DFT results

We ran AM05 on Co7Cu in C2/m (remark: doubtful: it includes the strain energy of another functional's geometry) and found that its heat of formation is 0.07 eV per atom.
When TiNbCN in R3m is calculated with r²SCAN, the ρ is 6.626 g cm⁻³, the mean NN distance is 2.161 Å, the unit cell dimension a is 3.081 Å, the c-axis lattice parameter is 15.25 Å and the mean Nb-site bond distance (CN = 6) is 2.212 Å.
We ran PW91 on a free-standing 2D crystal of SnBiSbTe4 and found that its ionization energy is 5.15 eV.
When Mg3Zn5Te8 in Pm is calculated with PET-MAD-S 1.6 (machine-learned potential), the volume is 30.4 A^3/atom.
When palmierite-type Ba3Nb2O8 in R-3m (+3.6% shear, axes [0001] and [1-100]) is calculated with PET-OMAD-S (machine-learned potential), the strain energy is 1.355 meV atom⁻¹ and the shearing stress (τ) is 0.686 GPa.
We ran SevenNet-0 (machine-learned potential) on Ti3Hf2C2N3 in Cm (-4.5% (010) biaxial strain) and found that its volume is 10.2 A^3/atom.
We ran PET-OMAD-S (machine-learned potential) on Ta3NbWMo3 in Cmm2 (+0.5% (001) biaxial strain) and found that its volume is 16.5 A^3/atom.
Experimentally, SiC (F-43m) has a smallest direct gap of 6.0 eV (3C, 298 K). When 3C-SiC in F-43m is calculated with LDA, the calculated smallest direct gap is 4.564 eV.
When Pb2TiSnO6 in P4/mmm is calculated with GGA-PBE, the calculated smallest direct gap is 2.325 eV.
We ran r²SCAN on a free-standing 2D crystal of BP and found that its EA is 4.18 eV.
We ran GGA-PBE on a free-standing 2D crystal of Zr3TiS8 and found that its ionization energy is 6.32 eV.
When MnGa4 in Im-3m (+2.4% (001) biaxial strain) is calculated with GGA-PBE (remark: doubtful), the density of electronic states g(E) within roughly 0.4 eV on either side of the Fermi level is 0.354 states/eV per atom.